* an isolated pair of neutral Co and Lu atoms, lowest electronic state found, spin-unrestricted: scalar-relativistic r2SCAN (remark: spin-contaminated, so the true ground state's may differ) net number of unpaired spins (0.3 Å apart) 0.00, net number of unpaired spins (0.8 Å apart) 0.00, net number of unpaired spins (1.3 Å apart) 0.00